Calculated properties

an O vacancy in amorphous In-Zn oxide (In:Zn = 1:5), 150-atom sample no. 2, Fermi level at the conduction band minimum, against ½O2 / HSE06 (relaxed in HSE06) (remark: a learned potential made the glass; not checked against measurements) / min. E_f over sites (charge state +2) 1.43 eV / min. E_f over sites (charge state 0) 2.59 eV
H interstitial in low-density amorphous InGaZnO₄ (5.53 g/cm³), N = 168 atoms, sample 3, EF − E_CBM = 0, with respect to ½H₂ / HSE06 (relaxed in HSE06) (remark: a learned potential made the glass; not checked against measurements) / min. E_f over sites (charge state +1) -0.86 eV / formation energy at the energetically preferred site for net charge -1, taking only the hydride form for the -1 state 0.54 eV